K2ZnSe2 [Ibam] | r²SCAN | ρ: 3.40 g/cc | decomposition energy (negative if stable): -48 meV/atom | cohesive energy: 2.88 eV per atom
WMoB2 [I41md] | LDA | E_form: -0.50 eV per atom
CuScO3(111) surface [No. 62] | r²SCAN | ionization potential: 6.25 eV
GaSi18As6 [No. 162] | r²SCAN | net magnetization: 0.00 μB/atom
CsLiNi12Sb2O18 [P-1] | r2SCAN+U | elongation of the Wulff polyhedron: 1.13 | ECS flatness: 3.2 | percentage of total facet area from the dominant form in the equilibrium morphology: 63 % | Wulff-shape surface energy Σγ_hkl A_hkl/ΣA_hkl: 0.64 J/m² | nanoparticle formation energy (size 5 nm): -1.315 eV per atom | sphericity of the equilibrium crystal shape: 0.69
BaLaF5 [No. 15] | r2SCAN+U | E_form: -4.37 eV per atom
TcN(221) surface [No. 221] | r²SCAN | specific surface energy: 2.07 J/m²
PbThI6 [P-31c], interstitial H | the study of a defect (r2SCAN+rVV10, against HSE06's band edges) | defect formation enthalpy at mid-gap EF under the growth conditions most favourable to the defect: 1.70 eV
Lu2Mg2O5 [Cmcm] | HSE06 | calculated minimum direct band gap: 5.65 eV
SiNF [No. 160] | r2SCAN+rVV10 | E_exfol: 24.5 meV/Å²
Rb3CuZn2Mo4O16 [I-42d] | HSE06 | calculated bandgap energy: 3.26 eV
RbAlCl4 [No. 62] | r2SCAN+rVV10 | volume: 29.1 Å³ per atom
GeSb2Te [R3m] | r2SCAN+D4 | ρ: 6.09 g/cc
Ni4Ga3Sb [No. 146] | r2SCAN+rVV10 | E_form: -0.26 eV per atom
GaB4As5(001) surface [No. 5] | r2SCAN+rVV10 (remark: may be polar) | specific surface energy: 1.31 J/m²
TiMn6Ge6 [No. 191] | r²SCAN | maximum local moment m_max: 2.43 μ_B | magnetization: 0.84 T | abs(P(EF)): 14 % | energy of the lowest non-ferromagnetic order relative to the ferromagnetic state: 5 meV per magnetic atom
Sr2YSe3 [No. 139] | r2SCAN+rVV10 | net magnetization: 0.00 μB/atom
Cu2Ga2GeSiS8 [No. 5] | HSE06 | net magnetization: 0.00 μB/atom
ZnSeO4 [No. 62] | r2SCAN+rVV10 | incompressibility: 73 GPa
MgNiAs [No. 62] | r2SCAN+rVV10 | calculated bandgap energy: 0.00 eV
HfNi3Cu2 [R3m], (10-11) surface, no spin | r²SCAN | specific surface energy: 2.16 J/m²
ZnTa3S6(0001) surface [No. 182], slab: large | RPBE | RPBE adsorption energy of H: -0.68 eV | ΔE_ads(OH) at the RPBE level: -0.62 eV | energy of adsorption of H minus that of OH using the Hammer–Hansen–Nørskov revised PBE (RPBE) functional: -0.05 eV
Ba6Ga10Al2O23(O2) [No. 5] | evGW0 | calculated bandgap energy: 6.24 eV
Lu2Co2O7 [Fd-3m] | r²SCAN | maximum local moment m_max: 0.93 μ_B | magnetization: 0.00 T | energy of the lowest non-ferromagnetic order relative to the ferromagnetic state: -7 meV per magnetic atom